First-principles data

Cu_4 supported on the 0.5 ML (2×1) phase of O chemisorbed in the threefold hollows of Mo(110), putative global minimum, unreacted with the surface by GGA-PBEsol (remark: the same calculation in r2SCAN+rVV10 missed its lab check; a larger cell may hold a lower, longer shape; rests on an intact structure that is metastable against reacting with the surface) -> energy to split into adsorbed clusters of 2 and 2 atoms 0.22 eV
iridium cluster (n = 4) on a monolayer WSe₂ support, putative global minimum, unreacted with the surface by rev-vdW-DF2 (remark: the same calculation in r2SCAN+rVV10 missed its lab check; rests on an intact structure that is metastable against reacting with the surface) -> energy to split into adsorbed clusters of 2 and 2 atoms 3.76 eV
iron cluster (n = 4) on a monolayer MoS₂ support, putative global minimum, unreacted with the surface by HSE06+D3(BJ)//r²SCAN+rVV10 (remark: the same calculation in r2SCAN+rVV10 missed its lab check; rests on an intact structure that is metastable against reacting with the surface) -> energy to split into adsorbed clusters of 2 and 2 atoms 1.64 eV